compound	symmetry	case	functional	remark	result	experimental value
spinel zinc indate	Fd-3m	neutral In vacancy, calculated in a cell of 28 atoms	DFT (PBEsol)	doubtful	net magnetic moment of the simulation cell (spin only) 3 Bohr magnetons; largest on-site spin moment 0.363 Bohr magnetons	-
cubic perovskite calcium titanium trioxide	-	neutral Ca vacancy, 40-atom supercell, elemental reference states	SevenNet-0 (machine-learned potential)	-	ΔE_f 7.29 eV	-
monoclinic BiSbSeTe2(010)	Cm	8.5 Å thick film	DFT (LDA)	-	ionization potential 4.90 eV	-
ordered Mg0.2Zn0.8S	-	(11-20) film, slab thickness of about 8 Å, surface indexed in the ordered cell	PBE+D3(BJ)	-	ionization potential 6.18 eV	-
orthorhombic AgCoGe2	Pmc21	-	PET-OMat-S (machine-learned potential)	-	cell volume per atom 16.0 Å3/atom	-
rhombohedral VTiO3	R3c	Pb replacing vanadium, 12.5% Pb substitution	DFT (PBEsol)	not the ground state	net magnetic moment of the simulation cell (spin only) 15 Bohr magnetons; largest on-site spin moment 1.925 Bohr magnetons	-
ScTaMnCo	P4mm	(110) surface, 4.3 Å film	DFT (PBE)	doubtful	vacuum work function 3.68 eV	-
tetragonal Cu2BaAs2	I4/mmm	Sb replacing As, 1/10 substitution	SevenNet-l3i5 (machine-learned potential)	-	substitutional energy 0.08 eV	-
rhombohedral ordered Si0.5Ge0.5(0001)	R-3m	H-terminated 12.8 Å slab	WC	doubtful: it includes the strain energy of another functional's geometry	surface formation energy with respect to the bulk and H2 molecules 0.207 J m-2	-
trigonal Li2SnF6 (lithium hexafluorostannate)	P-31m	-	DFT (r2SCAN)	-	cell volume per atom 10.6 Å3/atom	-
rhombohedral Cs2O (dicesium oxide)	R-3m	(11-20) facet, 12.8 Å thick film	DFT (PBE)	-	electron affinity (EA) 1.49 eV	Cs2O (R-3m): electron affinity 0.6 eV (approximate)
rhombohedral Bi2MnSe2Te2	R-3m	sheet, 1L nanosheet	DFT (LDA)	-	electron affinity (EA) 4.06 eV	-